Formula & Space group & System & Theory & Result \\
\hline
C2TiV & Fd-3m & - & r2SCAN & crystal density 5.39 g cm⁻³; energy above the convex hull of competing phases 24 meV per atom; cohesive energy 6.91 eV per atom; D(EF) 0.37 per eV per atom \\
CPV2 MAX phase & - & spin polarization neglected & r2SCAN & volume 11.0 A^3/atom \\
CoF7LiV & P-1 & - & r2SCAN+U & magnetic moment per atom 0.00 μB/atom \\
Al2CrGaO6 & R3 & - & r2SCAN+U & calculated Eg^dir 3.98 eV \\
CaF6Hf & Fm-3m & - & HSE06 & volume 19.4 A^3/atom \\
AsAuEuSr & F-43m & - & PBE & largest atomic magnetic moment 6.82 μ_B; μ_0M_s 0.76 T; modulus of the electron spin polarization P(EF) 85 %; energy change from FM to the most stable non-FM ordering 9 meV per magnetic atom \\
Br6CoCuRb2 & I4/mmm & - & r2SCAN+rVV10 & volume 27.7 A^3/atom \\
O4Pr2Zn & C2/m & - & r2SCAN & formation energy from the elements -2.94 eV per atom \\
Bi3K2 & Fmmm & - & r2SCAN+rVV10 & crystal density 6.01 g cm⁻³; energy above the convex hull of competing phases 31 meV per atom; cohesive energy 2.27 eV per atom; D(EF) 0.15 per eV per atom \\
LiP2ScSe6 & P-31c & - & HSEsol & formation energy from the elements -0.85 eV per atom \\
Cs3O18Sb5Zn4 & C2/m & - & r2SCAN+rVV10 & magnetic moment per atom 0.00 μB/atom \\
ThTiO4 & I41/amd & - & r2SCAN & crystal density 6.38 g cm⁻³; energy above the convex hull of competing phases 33 meV per atom; cohesive energy 7.39 eV per atom \\
LuO6WY & P-1 & - & r2SCAN & volume 12.1 A^3/atom \\
Li2(N3)Cl & Pmn21 & - & PBE & volume 18.3 A^3/atom \\
HLaPRu & P4/nmm & - & r2SCAN & magnetic moment per atom 0.00 μB/atom \\
AlPd2Si & P21 & - & r2SCAN & crystal density 7.89 g cm⁻³; energy above the convex hull of competing phases 56 meV per atom; cohesive energy 4.78 eV per atom; D(EF) 0.32 per eV per atom \\